Computed values

AlGa<sub>3</sub>O<sub>6</sub> in Cm, no. 8, uniaxial [001] strain of +0.75%
functional: SevenNet-0 (machine-learned potential)
volume per atom: 10.6 Å³/atom

HfSi<sub>5</sub>C<sub>6</sub> in P3m1, no. 156
functional: HSE06@PBE
theoretical energy band gap: 1.96 eV

C15 V<sub>2</sub>Hf in Fd-3m, no. 227, -2% equibiaxial strain in (001)
functional: DFT-PBEsol
theoretical energy band gap: 0.00 eV
experiment: unstrained V2Hf (C15 Laves (MgCu2 type), Fd-3m): band gap 0 eV (a metal, no gap)

Sn<sub>4</sub>C<sub>3</sub>Ge in P3m1, no. 156, pressurized to 2 GPa
functional: DFT (LDA)
volume per atom: 18.0 Å³/atom

HfSnO4 in P-4m2, at 10 GPa
functional: DFT-HSE06
theoretical E<sub>g</sub> (direct): 3.885 eV

HgBrI in P-4m2, no. 115
functional: PET-OMAD-S+D3(BJ) (machine-learned potential)
elastic constant C<sub>44</sub>: 6.01 GPa

Cr<sub>5</sub>W<sub>2</sub>N<sub>7</sub> in P-6m2, no. 187
functional: DFT-r2SCAN
DOS within ~0.4 eV of E<sub>F</sub>: 0.791 states/eV per atom

Sn<sub>2</sub>Si in Imma, no. 74, uniaxial [010] strain of -0.5%
functional: PET-MAD-S 1.6 (machine-learned potential)
volume per atom: 29.6 Å³/atom

NiCuAl6 in P-6m2
functional: DFT (LDA)
DOS within ~0.2 eV of E<sub>F</sub>: 0.497 states/eV per atom

SnGeS4 in P-421m
functional: DFT-r2SCAN
ΔH<sub>f</sub>: -0.18 eV/atom

ZrSnS<sub>2</sub>Se<sub>2</sub> in P3m1, no. 156
functional: optB88-vdW
volume per atom: 24.6 Å³/atom

Cd<sub>3</sub>SSe<sub>2</sub> in I-4m2, no. 119
functional: Stillinger-Weber (force field)
volume per atom: 26.7 Å³/atom